Simulation summary

At the r2SCAN+U level, Ga2VO4 (space group Imma) shows a ΔE_f of -2.17 eV/atom. At the r2SCAN level, Y2MnS4 (space group Cmc21) shows a volumetric mass density of 3.97 g/cm3, a signed distance to the hull of all other phases (positive above) of 37 meV per atom and an atomisation energy per atom of 5.33 eV/atom. As measured, it has a density of 3.94 g/cm³ (MnY2S4 type). According to r2SCAN, Cd4BeTe5 (space group I-4) has an elastic shear modulus of 18 GPa and a modulus of elasticity in tension of 46 GPa. At the r2SCAN level, rhombohedral La6Rh3Pd (space group R3) (wavelength: 633, thickness: 10) shows a b* of 2, a CIE 1976 a,b chroma of 3, a solar absorptance of a flat surface of 41 %, a luminous transmittance in daylight (10 nm film) of 23 %, a width of the hyperbolic energy window of 0.00 eV and a reflectance contrast between polarisations at 633 nm of 1 points. At the r2SCAN level, cubic PdAg7 (space group Fm-3m) shows an elastic shear modulus of 35 GPa and a modulus of elasticity in tension of 95 GPa. At the G0W0@r2SCAN level, B2 IrAl (space group Pm-3m) shows a G0W0 electron lifetime at 2 eV of 6.2 fs, a mean free path for inelastic scattering of 2 eV electrons at the G0W0 level of 6.7 nm, a mean free path for inelastic scattering of 5 eV electrons at the G0W0 level of 3.9 nm, a G0W0 hole lifetime at 2 eV of 16.4 fs and a hole λ_inel (2 eV, G₀W₀) of 12.1 nm. According to r2SCAN, tetragonal Pd4Cu (space group I4/mmm) has an rms electron velocity at the Fermi level of 3.88 10⁵ m/s, a ħω_p,a of 6.14 eV, a plasma energy along the b direction of 6.14 eV and an unscreened plasma frequency along c of 5.54 eV. At the BSE on r2SCAN level, Y4MgS7 (space group Cm) (element: S, site: S7) shows a redshift of the first sulfur K-edge peak from the conduction band onset by the Bethe-Salpeter equation of -3.9 eV and a X-ray linear dichroism (XLD) at the sulfur K edge of 0.14 Mb. At the r2SCAN+rVV10 level, monoclinic MgHg2Te3 (space group Cc) shows a volumetric mass density of 6.53 g/cm3, a signed distance to the hull of all other phases (positive above) of 14 meV per atom and an atomisation energy per atom of 2.24 eV/atom. According to r2SCAN+rVV10, tetragonal SrY2O2 (space group I4/mmm) has a volumetric mass density of 3.58 g/cm3, a signed distance to the hull of all other phases (positive above) of 79 meV per atom, an atomisation energy per atom of 5.80 eV/atom and a DOS at E_F of 0.39 per eV per atom. According to r2SCAN, from the Fermi surface, Cu3GeSe4 (space group I-42m) has an average plasma frequency of 2.99 eV. At the Boltzmann equation in r2SCAN level, tetragonal Hf2TiO6 (space group P42/mnm) shows a wave-like tunneling fraction of the lattice thermal conductivity at 300 K calculated with r2SCAN of 7.65 %, an anisotropy factor κ_lat(max)/κ_lat(min) at T = 300 K from the BTE with the r2SCAN meta-GGA of 1.18, a lowest directional κ_L at 300 K (r2SCAN, phonon BTE) of 7.02 W/m·K, a mean relative phonon linewidth at 300 K (r2SCAN) of 3.2 % and a r2SCAN BTE lattice thermal conductivity at 300 K, averaged over x, y and z of 7.43 W/m·K.